Computed values

Calculations on a surface Ga atom (bonded to 3 N, and to O of the adsorbate; 1.9 Å below the adsorbate-free surface's top heavy atom) beside reacted O3 (split into H2NO (with NH2 from the slab, with no bond to the surface) and O2 (on Ga)) on (NH2 + H)/GaN(10-10) (one Ga-NH2 bond per top Ga, one N-H bond per top N) (adsorbate coverage of 1.01 per nm²) with PBEsol ΔSCF on r²SCAN+rVV10 geometries (remark: its lab check passed, but had no case like this; its calibration, in a metal, may not carry over; other products may be lower) yield a core-level Ga 2p3/2 binding energy (from the vacuum level of the adsorbate-free surface, calibrated to one measured line) of 1120.99 eV.